DFT results

- ScCuOS (space group R-3m): BEEF-vdW (remark: doubtful: it includes the strain energy of another functional's geometry) formation energy -1.94 eV atom⁻¹
- Bi2Se2Te, S substituting for Se (6-fold site) in a sheet, 1 in 14: HSE06 hybrid DFT (remark: doubtful) ionization potential 5.90 eV
- (100) WTi₂CaO₈ surface (space group C2/m, monoclinic), 3.5 Å film: HISS ionization potential 6.32 eV
- Au3Zn2Cu6 (space group C2/m): DFT (PBEsol) DOS within ~0.4 eV of EF 0.278 states/eV per atom, Au₃Cu₈–Au₃Zn₈ mixing energy (C2/m endmembers as reference) -40.46 meV per atom